A surface O atom (bonded to Si, and to Si of the adsorbate; level with the adsorbate-free surface's top heavy atom) beside reacted SiHCl3 (split into Cl3Si (on O) and H (on Si)) on dehydrated amorphous SiO2 with strained, exposed Si sites and 1.4 free OH/nm² (coverage 0.69 per nm²) was studied in r2SCAN on r2SCAN+rVV10 geometries (remark: one small patch, and a learned potential made the glass; the surface is metastable, as it has a lower form; other products may be lower), where its Bader charge of O (ground state) equals -1.61 e and its Bader charge of O (with the core hole, counting its charge) equals -0.91 e.
A surface O atom (bonded to H and 2 Hf; 0.1 Å above the adsorbate-free surface's top heavy atom) beside reacted EtSH (split into C2H5S (on Hf) and H (on O)) on bare monoclinic HfO2(001) (coverage 0.95 per nm²) was studied in r2SCAN on r2SCAN+rVV10 geometries (remark: the surface is metastable, as it has a lower form; other products may be lower), where its Bader charge of O (ground state) equals -1.38 e and its Bader charge of O (with the core hole, counting its charge) equals -1.02 e.
A surface O atom (bonded to 3 Al, and to Al of the adsorbate; 1.6 Å below the adsorbate-free surface's top heavy atom) beside reacted AlMe3 (split into C2H6Al (on O) and CH3 (on Al)) on amorphous Al2O3 with 7.2 OH per nm² (coverage 0.90 per nm²) was studied in r2SCAN on r2SCAN+rVV10 geometries (remark: one small patch, and a learned potential made the glass; the surface is metastable, as it has a lower form; other products may be lower), where its Bader charge of O (ground state) equals -1.69 e and its Bader charge of O (with the core hole, counting its charge) equals -0.98 e.
An O atom (in ClMoO2; bonded to Mo; accepting an H bond from O; one of 2 alike) of reacted MoO2Cl2 (split into ClMoO2 (on O) and Cl (on Ga)) on amorphous InGaZnO4 with 6.9 OH per nm² (coverage 0.86 per nm²) was studied in r2SCAN on r2SCAN+rVV10 geometries (remark: one small patch, and a learned potential made the glass; the surface is metastable, as it has a lower form; other products may be lower), where its Bader charge of O (ground state) equals -0.89 e, its Bader charge of O (with the core hole, counting its charge) equals -0.58 e, its adsorbate's gain of Bader electrons with the core hole (which overstates the charge transfer) equals 0.30 and its range of the initial-state O 1s shifts over the like atoms (highest less lowest) equals 0.14 eV.
An O atom (in CO; bonded to C) of reacted Mo(CO)6 (split into C5MoO5 (on Co and Si) and CO (on Co)) on bare CoSi2(111), ending in a Si-Co-Si trilayer (coverage 0.91 per nm²) was studied in r2SCAN on r2SCAN+rVV10 geometries (remark: other products may be lower), where its Bader charge of O (ground state) equals -1.14 e, its Bader charge of O (with the core hole, counting its charge) equals -0.72 e and its adsorbate's gain of Bader electrons with the core hole (which overstates the charge transfer) equals 0.98.